DFT results

formula & space group & method & film extinction coefficient at 365 nm & n (film, λ = 365 nm) \\
\hline
Sc2O & P42/mnm & r2SCAN, with independent particles & 1.51 & 2.39 \\
ReNiB & Pnma & r2SCAN, with independent particles & 2.33 & 2.71 \\